DFT results

Compound; Symmetry; System; Theory; Remark; Computed band gap Eg [eV]; lab value
monoclinic Ag₄ScY; C2/m; biaxially strained by +1% in the (010) plane; HSE; -; 0.0; -
orthorhombic PdPtYLa; Amm2; -; HSE; -; 0.0; -
cubic OsSr₂H₆; Fm-3m; -; evGW@r²SCAN; -; 4.6; -
rhombohedral CaBaTe₂; R-3m; -; B3PW91; -; 2.6; -
orthorhombic WVCN; Amm2; -; HSE; -; 0.0; -
PbGe2Te3; Cm; +2% biaxial strain in the (001) plane, other dimensions held; HSE; -; 0.9; -
tetragonal InAgSe₂; -; biaxially strained by +1.5% in the (110) plane; AM05; doubtful: the gap is so narrow that the bands may be crossed or inverted; 0.0; unstrained InAgSe2 (chalcopyrite, I-42d): band gap 1.24 eV (direct)
W2CrSi2C5; P3m1; on the lattice of W2HfSi2C5; LDA; -; 0.0; -